First-principles data

Mg2VO4 (space group Fd-3m), Ag substituting for V, 1 in 4 by PBEsol => ΔE_sub 5.82 eV
V2Si2O7 (space group #227), Cl_{O} center (next to 2 Si), 1 out of 28 by HSE06 (remark: doubtful: it includes the strain energy of another functional's geometry) => ΔE_sub 6.02 eV
SnRh3Sr2 (space group #166), Na_{Sr} center, 1 out of 8 by PET-OMat-S (machine-learned potential) => ΔE_sub 1.06 eV
Cu2MoSe4 (space group I-42m), V substituting for Mo, 1 in 5 by r2SCAN+rVV10 => ΔE_sub -0.48 eV
NbZr2Se6, Te_{Se} center (next to 1 Nb and 2 Zr) in a sheet, 1 out of 18 by r2SCAN => ΔE_sub 0.78 eV
RuNi3Si8 (space group Fmmm), As substituting for Si, 1 in 16 by optB88-vdW (remark: doubtful: it includes the strain energy of another functional's geometry) => ΔE_sub 0.75 eV
LaMg6Ca (space group #187), Ag_{Mg} center (site 1 of 2), 1 out of 36 by PBEsol => ΔE_sub -0.29 eV
CrCaF6 (space group #148), Zn_{Ca} center, 1 out of 4 by r2SCAN+rVV10 => ΔE_sub 5.29 eV
tetragonal yttrium dicarbide (space group #139), Se_{C} center, 1 out of 16 by HSE06 => ΔE_sub 1.41 eV
Pd20Te7 (space group R-3), Br substituting for Te (12-fold site), 1 in 14 by r2SCAN (remark: doubtful: it includes the strain energy of another functional's geometry) => ΔE_sub 1.51 eV
Y6As2PTe3 (space group P-1), Cl substituting for Te (site 2 of 2), 1 in 9 by LDA (remark: doubtful: it includes the strain energy of another functional's geometry) => ΔE_sub -0.29 eV
Zn2MgO3 (space group #11), Cd_{Zn} center (site 2 of 2), 1 out of 8 by LDA (remark: doubtful: it includes the strain energy of another functional's geometry) => ΔE_sub 1.37 eV
Zn3MgS4 (space group #121), Se_{S} center, 1 out of 16 by vdW-DF3-opt1 (remark: doubtful: it includes the strain energy of another functional's geometry) => ΔE_sub 0.56 eV
C15 Cr2Nb (space group #227), In_{Cr} center, 1 out of 16 by PBEsol => ΔE_sub 1.10 eV
Mo3WS6Te2 (space group #156), Cr_{Mo} center (site 1 of 3), 1 out of 9 by HSE06 (remark: doubtful: it includes the strain energy of another functional's geometry) => ΔE_sub 2.25 eV
Sn2Cd3MgO8 (space group #44), Sb_{Sn} center, 1 out of 4 by OFR2 (remark: doubtful: it includes the strain energy of another functional's geometry) => ΔE_sub 1.26 eV